DFT results

WSc₂N₄ (space group No. 70) | r2SCAN (remark: without LO-TO splitting) | maximum zone-center phonon frequency (no LO-TO splitting): 953 cm^-1